First-principles data

compound & space group & theory & magnetic moment per atom [μB per atom] \\
\hline
Fe2UO6 & P-31m & r2SCAN & 0.0 \\
Hg2CdI4 & I-42m & r²SCAN+rVV10 & 0.0 \\